Simulation summary

- MgRu$_{8}$Zn in P2/m, No. 10: r²SCAN volume 13.9 Å³/atom
- RbCu4P2 in R-3m: r²SCAN magnetic moment 0.00 μB/atom